compound  method  size of the change of volume on melting [%]  heat of fusion per mass [kJ/kg]
monoclinic sodium hexafluoroscandate  PET-MAD corrected by r²SCAN  10.7  296
rutile-type zinc fluoride  PET-MAD corrected by r²SCAN  17  400